With one-shot HSE06 on r²SCAN+rVV10 orbitals and geometries, we obtain for an M-phase (P21/c) HfO2 (100) film with 6 layers of metal ions and vacuum on both sides (εxx = εyy = -3%, clean slab) (remark: not checked against measurements) a γ_surf (mean of both faces, relative to the equally strained crystal) of 1.9 J m⁻², an excess energy over the strain-free bulk monoclinic polymorph (P21/c) of 597.6 meV per cation and an energy of the equally strained parent crystal relative to the unstrained bulk monoclinic (P21/c) phase of 88.4 meV per cation.

Calculations on a free-standing (-111) film of 5 cation layers cut from monoclinic (P21/c) Hf0.5Zr0.5O2 (Hf and Zr in alternate planes, with 4 × (O replaced by NH) on each face per 44 Å² cell) with r²SCAN on r²SCAN+rVV10 geometries (remark: not checked against measurements) yield a γ_surf (mean of both faces, relative to the crystal and free NH3 and H2O at 0 K) of 2.9 J m⁻², a relative energy (references: monoclinic P21/c bulk, free NH3 and free H2O, 0 K) of 792.7 meV per cation and a total-energy change per substitution of NH for O on the bare film, with uptake of NH3 and release of H2O (negative when energetically favoured) of 1.161 eV.

Calculations on an M-phase (P21/c) ZrO2 (011) film with 8 layers of metal ions and vacuum on both sides (after adsorption of 3 H2O per 38 Å² on each of the two surfaces) with LDA on r²SCAN+rVV10 geometries (remark: the same calculation in r2SCAN+rVV10 missed its lab check) yield a γ_surf (mean of both faces, relative to the crystal and free H2O at 0 K) of -0.5 J m⁻² and a total-energy change on adsorption per H2O added to the pristine slab (negative if stabilizing) of -1.751 eV.